First-principles data

compound  symmetry  theory  phonon free energy at 50 K [meV/atom]  phonon free energy at 100 K [meV/atom]  phonon free energy at 200 K [meV/atom]  phonon free energy at 298 K [meV/atom]  phonon free energy at 600 K [meV/atom]  phonon free energy at 1000 K [meV/atom]
InCrF6  R-3  r2SCAN+U  56  54  43  23  -75  -262
FeNiSe$_{4}$  P2$_{1}$/c  DFT-r2SCAN  35  32  17  -9  -131  -351
BeZnGe2As4  I-4  DFT-r2SCAN  40  37  21  -5  -125  -343
kyawthuite (bismuth antimonate)  -  DFT-r2SCAN  65  63  53  35  -56  -232
SnCoNb  F$\bar{4}$3m  DFT-r2SCAN  36  34  19  -7  -127  -345
CaGeSeO$_{6}$  P$\bar{3}$1c  DFT-r2SCAN  79  78  72  59  -13  -162
GaHf$_{5}$Sb$_{3}$  P6$_{3}$/mcm  DFT-r2SCAN  24  19  -4  -38  -188  -446
cesium thallium yttrium sulfide CsTlY2S4  P-6m2, no. 187  r2SCAN+rVV10  28  23  1  -32  -177  -429